When gaseous Al(SiH3)Cl2⁻ (doublet, anion of: dichloro(silyl)aluminium) is calculated with ωB97X-D3(BJ), the Al–Si interatomic distance is 2.464 Å, the distance from the aluminum centre to a ligand chlorine atom is 2.204 Å, the Cl–Al–Cl angle is 107 degrees and the chlorine–aluminum–silicon angle is 108 degrees. When the reaction O-H* + SiH3(NiPr2) → O-SiH3* + HNiPr2 (first ligand exchange) on amorphous InGaZnO<sub>4</sub> with 6.9 OH/nm² (slab model with a 1.16 nm² lateral cell) is calculated with r2SCAN+rVV10 (remark: one patch of a glass that a learned potential made), the interatomic distance of the newly created Si-O bond in the reaction product is 1.66 Å. When Zr substituting for Al at the Σ5 (310)[001] symmetric tilt grain boundary in CsCl-type NiAl (most stable site, one solute atom per 0.78 nm²) is calculated with DFT-r2SCAN, the shortest Zr-Ni distance from the solute is 2.52 Å, the shortest Zr-Al distance from the solute is 2.94 Å and the atomic volume of the Zr solute (Voronoi) is 14.7 Å^3. We ran DFT-r2SCAN on an In atom (bonded to 5 O; 3.05 Å from the defect) at interstitial H (charge -1; as H on metal; nearest metals In at 1.7 Å, Zn at 2.8 Å, In at 3.1 Å, Ga at 3.2 Å and Ga at 3.2 Å) in amorphous In-Ga-Zn oxide (In:Ga:Zn = 3:2:1) (remark: not checked against measurements; a learned potential made the glass; usually not the lowest form at this charge; without the cell's charged background, about 0.2 eV higher per unit of positive charge; with the core hole its sign may differ) and found that its In 1s binding energy shift in the initial-state approximation, relative to the In mean in the pristine film is 0.14 eV and its initial-state ΔBE(In 1s) vs. the same atom without the defect is -0.03 eV. We ran harmonic transition-state theory on r2SCAN+rVV10//rev-vdW-DF2 on the cleavage of adsorbed SiN(C(CH<sub>3</sub>)(NCH<sub>3</sub>))(CH<sub>3</sub>) into surface-bound N,N'-dimethylacetamidinate and Si* on the (111) face of nickel (Me-amd: N,N'-dimethylacetamidinate) (remark: the same calculation in rev-vdW-DF2 missed its lab check on barriers) and found that its lg(k<sub>fwd</sub>/s⁻¹) at 200 °C is 8.7, its lg(k<sub>fwd</sub>/s⁻¹) at 300 °C is 9.3, its lg(k<sub>fwd</sub>/s⁻¹) at 400 °C is 9.8 and its log10 of the backward rate constant in site⁻¹ s⁻¹ at 300 °C and unit coverages is 9.0. We ran r2SCAN + spin-orbit coupling on Y<sub>2</sub>Mo<sub>3</sub>Si<sub>4</sub> (space group No. 14) (r2SCAN cell and atomic positions, with b > a > c) and found that its mean Fermi velocity v<sub>F</sub> is 2.39 ×10⁵ m/s. We ran CCSD(T)//ωB97X-D3(BJ) on the gas-phase dissociative electron attachment e⁻ + SnH(NMe2) → Sn(NMe2)⁻ + H (remark: not checked against measurements) and found that its thermochemical reaction threshold ΔE(0 K) is 2.06 eV. We ran HSE06-D3(BJ)//r2SCAN+rVV10 on the reaction Ga* + F* + Al(CH3)3(g) → Ga(CH3)* + AlF(CH3)2(g) at a top Ga atom (originally bonded to 5 F) on amorphous form of GaF<sub>3</sub> (periodic surface cell, 1.39 nm² in area) (remark: not checked against measurements; one site of one small amorphous model) and found that its reaction energy of ligand uptake is -1.75 eV. When a Hf atom (bonded to 5 O at 1.95 to 2.41 Å and 1 N at 2.19 Å; 3.2 Å from the defect's centre; 2.3 Å into the monoclinic HfO2(010) from the electrode's outer plane) at an O vacancy (4.2 Å into the monoclinic HfO2(010) from the electrode's outer plane) in a stack of MIM structure with a monoclinic HfO<sub>2</sub>(010) dielectric and TiN(001) electrodes is calculated with r2SCAN ΔSCF (remark: atoms' shifts narrowly missed their lab check; one small model of the interface; the stack has a lower, rebuilt form; atoms move off their sites; a final state screened by an electron from the metal, up to 1 eV under the poorly screened one; the oxide's binding energies are probably too high), the Hf 4f binding energy relative to gas-phase HfF<sub>4</sub> (solid referenced to the Fermi level, gas to the vacuum level) is -8.73 eV. We ran r2SCAN+rVV10 on butanethiol adsorbed on alpha-cristobalite SiO<sub>2</sub>(101) with a surface Cl concentration of 4.9 atoms nm⁻² (1.63 nm² of surface per supercell) (remark: not checked against measurements) and found that its molecular E<sub>ads</sub>, negative for exothermic adsorption is -0.41 eV. We ran r2SCAN+rVV10 with PBEsol's Born charges and ε∞ on Gd-doped rutile TiO<sub>2</sub> with 2 Gd replacing Ti and 1 O vacancy per 16 formula units (lowest in energy of the configurations sampled, zero-stress P1 structure, undistorted rutile axes a ≤ b, monodomain at 0 K with strain held fixed) (remark: this method missed its lab check; the rutile cell is partly reconstructed; the rutile cell can't hold a distortion that may lower it; the field probably drives it into or near another form; the cell is polar, so this may be a frozen ferroelectric's response; undoped rutile TiO2 comes out much too soft) and found that its ε<sub>r</sub> along c between E = −1 and +1 MV/cm is 201, its P(1 MV/cm) − P(0) along c in the stiffer sense is 8.56 μC/cm2, its energy-storage density W at E = 1 MV/cm (E ∥ c, stiffer polarity) is 4.12 J/cm³, its electric polarisation induced by a 1 MV/cm field in the more polarisable sense of the c axis is 26.90 μC/cm2 and its W<sub>st</sub> at 1 MV/cm (field along the softer of ±c) is 15.28 J/cm³. We ran rev-vdW-DF2 on the decomposition of chemisorbed or physisorbed NH<sub>2</sub>N to surface-bound NHN and H on Hf/N-terminated HfN(100) (remark: not checked against measurements; the program warned about an electronic state) and found that its ΔE of reaction with adsorbates at infinite separation is -0.54 eV. We ran r2SCAN-D4//ωB97X-D3(BJ) on Pt(CO)<sub>2</sub>(PF<sub>3</sub>) → Pt(CO)<sub>2</sub> + PF<sub>3</sub> (gas phase) (remark: not checked against measurements) and found that its BDE at 0 K is 1.21 eV. We ran HSE06+D3(BJ)//r2SCAN+rVV10 on a cluster of 2 Ti atoms on pristine, unpassivated wurtzite ZnO(10-10) (lowest-energy configuration found, surface reaction allowed) (remark: the same calculation in r2SCAN+rVV10 missed its lab check; may include a change of the surface itself; it reacts with the surface, and a lower structure may well be missing; the program warned about an electronic state) and found that its E<sub>b</sub> = [n E<sub>adatom</sub>/slab − E<sub>cluster</sub>/slab − (n − 1) E<sub>slab</sub>]/n is 0.54 eV and its per-atom atomization energy of the supported cluster, to free atoms and the bare surface is 6.89 eV. We ran r2SCAN on HSE06 geometries on an indium–phosphorus divacancy in indium phosphide (charge +1, spin 1/2, about Cs symmetry, nucleus: P with 3 In at 2.55 to 2.56 Å, with the most spin) (remark: the isotropic part lacks core polarization) and found that its isotropic ³¹P hyperfine coupling constant is 370 MHz and its dipolar ³¹P hyperfine coupling T (A∥ = A<sub>iso</sub> + 2T) is 216 MHz. When an In atom (neighbours O at 2.16, 2.18, 2.18, 2.25, 2.26 and 2.31 Å; nearest metal Zn at 3.03 Å; 4.94 Å from the defect) at an O vacancy (charge +1; the missing O was bonded to 1 In and 3 Zn; nearest metals Zn at 1.9 Å, In at 1.9 Å, Zn at 2.3 Å, Zn at 2.5 Å and Zn at 3.5 Å) in amorphous indium gallium zinc oxide with an atomic ratio of In:Ga:Zn = 1:1:2 is calculated with DFT-r2SCAN (remark: not checked against measurements; a learned potential made the glass; this method's Ga and In couplings were 30 to 70% too small in two measured radicals; the isotropic part lacks core polarization; this form is never the stable one in HSE06), the isotropic hyperfine constant A<sub>iso</sub> of ¹¹⁵In is 39.2 MHz, the ¹¹⁵In hyperfine coupling tensor principal component (smallest in magnitude) is 37.8 MHz, the second-strongest principal hyperfine coupling to the indium-115 nucleus is 38.3 MHz and the principal value of A(¹¹⁵In) with the largest magnitude is 41.5 MHz. We ran ωB97M-V//ωB97X-D3(BJ) on the gas-phase ion-pair formation e⁻ + AlHMe → AlH⁺ + CH3⁻ + e⁻ (remark: not checked against measurements) and found that its thermochemical reaction threshold ΔE(0 K) is 9.99 eV. When an O atom (bonded to 1 Ga and 3 Zn; to 2 Ga and 2 Zn without the defect; 3.35 Å from the defect) at interstitial H (charge +1; as a hydroxyl; nearest metals Zn at 2.4 Å, Ga at 2.4 Å, Ga at 2.5 Å, Ga at 2.5 Å and Zn at 2.6 Å) in amorphous indium gallium zinc oxide with an atomic ratio of In:Ga:Zn = 1:3:6 is calculated with LAK on r2SCAN geometries (remark: such values missed their lab check; a learned potential made the glass; includes a lasting rearrangement of the glass; the sign means little, as η is near 1), the ¹⁷O QCC (C_Q) is 2.09 MHz. When a Zn atom (bonded to 4 O; 2.70 Å from the defect) at interstitial H (charge +1; as a hydroxyl; nearest metals Zn at 2.5 Å, Zn at 2.5 Å, Zn at 2.5 Å, Zn at 2.6 Å and Zn at 2.7 Å) in a-InZnO (In:Zn = 1:5) is calculated with DFT-r2SCAN (remark: such values missed their lab check; a learned potential made the glass), the C_Q (e²qQ/h) of ⁶⁷Zn is 18.0 MHz and the asymmetry parameter of the nuclear quadrupole interaction is 0.71. We ran PBEsol on r2SCAN+rVV10 geometries on an antipolar Pbca Hf<sub>0.5</sub>Zr<sub>0.5</sub>O<sub>2</sub> (211) slab in vacuum (5 cation layers) (cations ordered in alternating Hf and Zr planes, 8 H<sub>2</sub>O added to each face of the 90 Å² surface cell, Miller indices for a 10.0 × 5.2 × 5.1 Å cell) (remark: not checked against measurements; some molecules are loosely bound and turn easily; sensitive to the arrangement of H) and found that its absolute value of the vacuum-level discontinuity across the film is 0.20 eV. When the gas-phase dissociation SnMe(OMe)3⁻ → Sn(OMe)3 + CH3⁻ is calculated with ωB97M-V//ωB97X-D3(BJ) (remark: not checked against measurements), the reaction energy for dissociation at 0 K is 3.43 eV. We ran DFT-r2SCAN on phosphorus incorporated on the nitrogen sublattice in gallium nitride (N↑ − N↓ equivalent to 1 μB at q = +1 and 0 μB at q = 0) (remark: one charge would lose its carrier to a band; depends on the cell's size; such values missed their lab check) and found that its emission FWHM at 0 K for electron capture in charge state +1 is 0.31 eV. We ran transition-state theory on optB88-vdW//r2SCAN+rVV10 on the reaction O-H* + MoOF4 → O-MoOF3* + HF at a full inhibitor layer of bis(dimethylamino)dimethylsilane (bound by SiMe2(NMe2)2 + H* → SiC4H12N* + C2H7N; 1.8 per nm²) on amorphous Al2O3 with 7.2 OH per nm² (1.11 nm² cell, gas at 10 Pa) (remark: not checked against measurements; a higher saddle may lie on the way; one patch of a glass that a learned potential made; the slab has a lower form; with estimated vibrations) and found that its activation energy for reaction out of the adsorbed state from the Arrhenius equation at 400 °C is 0.41 eV, its log10 of the rate constant from the adsorbed state in s⁻¹ at 400 °C is 10.2, its lg(k<sub>rev</sub>/s⁻¹), T = 400 °C is 10.4 and its log10 of the fraction of impinging molecules that react at 400 °C is 0.0. When a Ga atom (bonded to 4 O at 1.85 to 1.87 Å) in a-InGaO (In:Ga = 1:5) (sample 1, generated by quenching, no defect introduced) is calculated with DFT-r2SCAN (remark: such values missed their lab check; a learned potential made the glass), the nuclear quadrupole coupling constant C_Q of ⁷¹Ga is -12.5 MHz and the asymmetry parameter of the nuclear quadrupole interaction is 0.82. We ran DFT-r2SCAN on near-interfacial H_i defect in an a-SiO<sub>2</sub>/a-InGaZnO<sub>4</sub> stack (on the a-SiO<sub>2</sub> side, 6.0 Å from interface 2, bonds: 1 O at charge +1, 1 Si at charge -1) (remark: one site in one model; one charge is only metastable; its depth differs with its charge; the same calculation in HSE06 missed its lab check) and found that its trap energy E<sub>T</sub> − E<sub>V</sub> for the +1/0 transition, with respect to the a-InGaZnO<sub>4</sub> valence band is 5.24 eV, its trap energy E<sub>T</sub> − E<sub>V</sub> for the +1/-1 transition, with respect to the a-InGaZnO<sub>4</sub> valence band is 3.76 eV and its trap energy E<sub>T</sub> − E<sub>V</sub> for the 0/-1 transition, with respect to the a-InGaZnO<sub>4</sub> valence band is 2.27 eV. We ran CCSD(T)//ωB97X-D3(BJ) on the gas-phase ion-pair formation e⁻ + LaBr2(NH2) → LaBr(NH2)⁺ + Br⁻ + e⁻ (remark: not checked against measurements) and found that its thermochemical reaction threshold ΔE(0 K) is 6.86 eV. When atomic O adsorbed on Ru(0001) precovered with 1.9 chd per nm² (1.59 nm² cell, chd: 1,3-cyclohexadiene) is calculated with optB88-vdW//rev-vdW-DF2 (remark: the same calculation in rev-vdW-DF2 missed its lab check on clean surfaces; the clean surface's cell may differ in width), the coverage-induced change in adsorption energy from the clean surface (positive if weaker) is -0.12 eV. We ran rev-vdW-DF2 on Zn-doped Rh(100) (one substitutional dopant, site 1.8 Å below the surface) (remark: this method missed its lab check on pure metals) and found that its substitution energy of Zn for Rh relative to bulk Zn and bulk Rh is -0.43 eV and its energy of segregation from the corresponding site 3.7 Å deep to this site (negative if favorable) is -0.10 eV. When a shorted MFM stack of RuAl(110)/o-Hf<sub>0.5</sub>Zr<sub>0.5</sub>O<sub>2</sub>(001) (Pca21)/RuAl(110) (monodomain ordered-alloy ferroelectric 6 cation layers thick, CsCl-type RuAl constrained to its in-plane lattice, abrupt interfaces, polarization with respect to Fm-3m fluorite) is calculated with RPBE on r2SCAN+rVV10 geometries (remark: the same calculation in r2SCAN+rVV10 missed its lab check; the film is so thin that its interfaces distort its middle; includes any change in the interface's bonding), the electron barrier with polarization pointing away from the electrode minus that with it pointing toward the electrode is 0.08 eV. When the surface reaction SiCl<sub>2</sub>SiCl<sub>3</sub>(ad) → SiCl<sub>3</sub>(ad) + SiCl<sub>2</sub>(ad) on Si-terminated TiSi<sub>2</sub>(021) (C49 phase, axis order a < c < b) is calculated with harmonic transition-state theory on RPBE//rev-vdW-DF2, the lg(k<sub>fwd</sub>/s⁻¹) at 200 °C is 4.8, the lg(k<sub>fwd</sub>/s⁻¹) at 300 °C is 6.2, the lg(k<sub>fwd</sub>/s⁻¹) at 400 °C is 7.2 and the log10 of the backward rate constant in site⁻¹ s⁻¹ at 300 °C and unit coverages is 1.8. We ran LAK on r2SCAN geometries on thallium-doped R3m InGaZnO<sub>4</sub> with a dopant concentration of 1.4×10²¹ cm⁻³ (11.1% of the indium sites) (non-SOC calculation, crystal with distinct Ga and Zn layers, ordered array of charge-neutral dopants, undoped lattice constants from r2SCAN) (remark: not checked against measurements) and found that its host-band free-carrier density normalised to the dopant density is 0.00. When the reaction SiH* → H* + Si* on Mo/Si-terminated tetragonal MoSi2(110) is calculated with rev-vdW-DF2 (remark: this method missed its lab check), the E<sub>a</sub> from the adsorbed reactant is 0.19 eV.